## AuCuSnBi (P3m1), Ga substituting for Sn, 1 in 9
PBE results
D(E) averaged from about 0.4 eV below to about 0.4 eV above E_F: 0.387 states/eV per atom

## rhombohedral PtTe (R-3m, rhombohedral), neutral Pt_i center, 28-atom cell
PBE results
D(E) averaged from about 0.4 eV below to about 0.4 eV above E_F: 0.445 states/eV per atom

## orthorhombic Pt3PdSi2 (C222, orthorhombic), As_Si center, 25% As
LDA results
D(E) averaged from about 0.4 eV below to about 0.4 eV above E_F: 0.316 states/eV per atom

## beta-pyrochlore CsW2O6
PBE results
D(E) averaged from about 0.4 eV below to about 0.4 eV above E_F: 0.500 states/eV per atom

## orthorhombic GePb2SiC3Sn (Pmm2, orthorhombic)
r2SCAN+rVV10 results
D(E) averaged from about 0.4 eV below to about 0.4 eV above E_F: 0.053 states/eV per atom

## Ta2W3N5 (P-6m2), C substituting for N (next to 6 Ta), 6.67% C
PBEsol results
D(E) averaged from about 0.4 eV below to about 0.4 eV above E_F: 0.371 states/eV per atom

## hexagonal MoNbS2Se2 (P-6m2, hexagonal), Cl_Se center, 1 in 8
PBE results
remark: doubtful
D(E) averaged from about 0.4 eV below to about 0.4 eV above E_F: 0.295 states/eV per atom

## TaNbPdS6, two-dimensional crystal
PBEsol results
D(E) averaged from about 0.4 eV below to about 0.4 eV above E_F: 0.159 states/eV per atom
mixing enthalpy ΔH_mix with respect to Ta2PdS6 and Nb2PdS6 in the same 2D structure: -0.097 meV atom⁻¹

## monoclinic ordered PtNi3Ge0.5Si1.5 (Pm, monoclinic), Al_Si center (site 1 of 3), 1 in 6
PBEsol results
D(E) averaged from about 0.4 eV below to about 0.4 eV above E_F: 0.383 states/eV per atom

## monoclinic ordered ReS1.5Se0.5 (Pm, monoclinic)
LDA results
D(E) averaged from about 0.4 eV below to about 0.4 eV above E_F: 0.306 states/eV per atom

## cubic palladium (Pd) (Fm-3m, cubic), neutral N_i center, 27-atom cell
LAK results
remark: doubtful
D(E) averaged from about 0.4 eV below to about 0.4 eV above E_F: 1.239 states/eV per atom

## tetragonal palladium diarsenide (PdAs2) (I4/mmm, tetragonal)
PBE+D3(BJ) results
D(E) averaged from about 0.4 eV below to about 0.4 eV above E_F: 0.409 states/eV per atom

## monoclinic CoIrNi2Si8 (C2/m, monoclinic)
r²SCAN results
D(E) averaged from about 0.4 eV below to about 0.4 eV above E_F: 0.182 states/eV per atom

## tetragonal lithium indium telluride (LiInTe2) (P4/mmm, tetragonal), neutral V_Te center (next to 4 In and 2 Li), 32-atom cell
r2SCAN+D3(BJ)+SOC results
remark: doubtful
D(E) averaged from about 0.4 eV below to about 0.4 eV above E_F: 0.334 states/eV per atom

## monoclinic ordered NbWS2.5Te1.5 (Pm, monoclinic)
PBE results
remark: doubtful: the average over energy may be far from the value at the Fermi level itself, and can even change the other way
D(E) averaged from about 0.4 eV below to about 0.4 eV above E_F: 0.351 states/eV per atom

## Ti4Si3Ge (P2/m), neutral Si vacancy (site 2 of 3), 32-atom cell
LDA results
D(E) averaged from about 0.4 eV below to about 0.4 eV above E_F: 0.664 states/eV per atom

## trigonal Ta2NbC3 (P-3m1, trigonal)
PW91 results
D(E) averaged from about 0.4 eV below to about 0.4 eV above E_F: 0.326 states/eV per atom

## tetragonal Cu2TlTe2 (I4/mmm, tetragonal)
BLYP results
D(E) averaged from about 0.4 eV below to about 0.4 eV above E_F: 0.348 states/eV per atom

## cubic Si4GeC3 (P-43m, cubic)
r2SCAN+rVV10 results
remark: doubtful
D(E) averaged from about 0.4 eV below to about 0.4 eV above E_F: 0.092 states/eV per atom

## La6PbSn (P4/mmm)
PBEsol results
D(E) averaged from about 0.4 eV below to about 0.4 eV above E_F: 1.254 states/eV per atom

## Ni6CuAgAl8 (Cmmm)
LDA results
D(E) averaged from about 0.4 eV below to about 0.4 eV above E_F: 0.316 states/eV per atom

## monoclinic Ti2NbAl9 (C2/m, monoclinic), neutral V_Ti center, 36-atom cell
vdW-DF-cx results
D(E) averaged from about 0.4 eV below to about 0.4 eV above E_F: 0.357 states/eV per atom

## MoReS2Te2 (Imm2), I substituting for S (next to 2 Mo and 1 Re), 1 in 8
PBEsol results
D(E) averaged from about 0.4 eV below to about 0.4 eV above E_F: 0.389 states/eV per atom

## monoclinic TiTaV2O8 (P2/m, monoclinic)
r²SCAN results
D(E) averaged from about 0.4 eV below to about 0.4 eV above E_F: 0.408 states/eV per atom
spin polarization near the Fermi level: 98.09 %
largest atomic spin magnetic moment: 1.432 μB